Computed values

Calculations on an O atom (bonded to 1 In and 3 Zn; 3.38 Å from the defect) at interstitial H (charge +1; as a hydroxyl; nearest metals Zn at 2.4 Å, Zn at 2.5 Å, Zn at 2.7 Å, Ga at 2.9 Å and In at 2.9 Å) in amorphous In-Ga-Zn-O (In:Ga:Zn = 1:3:6) with LAK on r²SCAN geometries (remark: such values missed their lab check; a learned potential made the glass) yield a C_Q (e²qQ/h) of ¹⁷O of 3.42 MHz.